[r²SCAN] fluorine-on-oxygen substitutional defect in InGaZnO4 (amorphous, 3 K/ps cooling), oxygen site, original nearest neighbors: Zn 1.97 Å, In 2.10 Å, In 2.27 Å, In 2.45 Å (remark: a learned potential made the glass; not checked against measurements; one site in one model): Fermi level, counted upwards from the conduction band minimum, at which the ion takes two electrons and parts into a neutral O vacancy and a distant ion (charge +1) = 0.98 eV